Computed values

InAlP₂ (Cm)
functional: DFT-PBE
average distance between Al and its 4 nearest neighbours: 2.399 angstrom

AlInPAs (Cm)
functional: DFT-PBE
average distance between Al and its 4 nearest neighbours: 2.439 angstrom
average distance between In and its 4 nearest neighbours: 2.616 angstrom

InAlB₄N₆ (Cm)
functional: DFT-PBEsol
average distance between Al and its 4 nearest neighbours: 1.880 angstrom
average distance between B and its 4 nearest neighbours: 1.632 angstrom

Al2In2AsSb3 (Cmm2)
functional: DFT-PBEsol
average distance between Al and its 4 nearest neighbours: 2.631 angstrom

Al₄PAs₃ (Pm)
functional: DFT-PBEsol
average distance between Al and its 4 nearest neighbours: 2.435 angstrom

In₃Al₂AsSb₄ (Cm)
functional: DFT-PBE
average distance between Al and its 4 nearest neighbours: 2.676 angstrom

Al₃GaN₄ (Cm)
functional: DFT-PBE
average distance between Al and its 4 nearest neighbours: 1.910 angstrom

In₄Al₂P₃As₃ (Cm)
functional: DFT-PBE
average distance between Al and its 4 nearest neighbours: 2.481 angstrom

AlInGa₂O₆ (Cm)
functional: DFT-PBE
average distance between Al and its 4 nearest neighbours: 1.844 angstrom
average distance between In and its 4 nearest neighbours: 2.020 angstrom

Sb₃Al₃P₂As₄ (Cm)
functional: DFT-PBEsol
average distance between Al and its 4 nearest neighbours: 2.448 angstrom

AlIn₃Ga₂Sb₆ (P1)
functional: DFT-r2SCAN
average distance between Al and its 4 nearest neighbours: 2.694 angstrom

InGaAl₄N₆ (Cm)
functional: DFT-PBEsol
average distance between Al and its 4 nearest neighbours: 1.916 angstrom

AlGa₃Sb₃Bi (Pmm2)
functional: DFT-PBEsol
average distance between Al and its 4 nearest neighbours: 2.700 angstrom

Li₄AlGa₃O₈ (C2)
functional: DFT-PBE
average distance between Al and its 4 nearest neighbours: 1.784 angstrom
average distance between Ga and its 4 nearest neighbours: 1.870 angstrom

In₆AlGaP₈ (Pm)
functional: DFT-PBEsol
average distance between Al and its 4 nearest neighbours: 2.430 angstrom
average distance between Ga and its 4 nearest neighbours: 2.430 angstrom

Al4P2AsSb (Pm)
functional: DFT-r2SCAN
average distance between Al and its 4 nearest neighbours: 2.471 angstrom

InGaAl₂O₆ (Cm)
functional: DFT-PBEsol
average distance between Al and its 4 nearest neighbours: 1.785 angstrom

In₂AlGaP₄ (Pm)
functional: DFT-PBEsol
average distance between Al and its 4 nearest neighbours: 2.380 angstrom
average distance between Ga and its 4 nearest neighbours: 2.378 angstrom

Ga₆AlInN₈ (Pm)
functional: DFT-PBE
average distance between Al and its 4 nearest neighbours: 1.935 angstrom
average distance between In and its 4 nearest neighbours: 2.132 angstrom

InGa3Al2P6 (C2)
functional: DFT-r2SCAN
average distance between Al and its 4 nearest neighbours: 2.368 angstrom

Pb₂Al₃GaO₈ (P1)
functional: DFT-PBEsol
average distance between Al and its 4 nearest neighbours: 1.767 angstrom

Al₆P₂As₃Sb (Cm)
functional: DFT-r2SCAN
average distance between Al and its 4 nearest neighbours: 2.466 angstrom

Al₂InAs₃ (Cmc2₁)
functional: DFT-PBEsol
average distance between Al and its 4 nearest neighbours: 2.459 angstrom

Ga₃Al₂AsSb₄ (Cm)
functional: DFT-r2SCAN
average distance between Al and its 4 nearest neighbours: 2.629 angstrom

Al2GaPAs2 (Imm2)
functional: DFT-PBEsol
average distance between Al and its 4 nearest neighbours: 2.430 angstrom

YGaAlN₃ (Cm)
functional: DFT (LDA)
average distance between Al and its 4 nearest neighbours: 1.886 angstrom

Zn₃GaAlN₄ (Cc)
functional: DFT-PBEsol
average distance between Al and its 4 nearest neighbours: 1.907 angstrom

Al₂GaP₃ (Cmc2₁)
functional: DFT-PBE
average distance between Al and its 4 nearest neighbours: 2.383 angstrom

Al₃P₂As (Cm)
functional: DFT-PBE
average distance between Al and its 4 nearest neighbours: 2.419 angstrom

AlGa₂As₂Sb (P1)
functional: DFT-PBE
average distance between Al and its 4 nearest neighbours: 2.557 angstrom

Al₃GaP₂As₂ (Pm)
functional: DFT-PBEsol
average distance between Al and its 4 nearest neighbours: 2.407 angstrom
average distance between Ga and its 4 nearest neighbours: 2.422 angstrom

Ga₃AlB₂AsSb₅ (Cm)
functional: DFT (LDA)
average distance between Al and its 4 nearest neighbours: 2.594 angstrom
average distance between B and its 4 nearest neighbours: 2.323 angstrom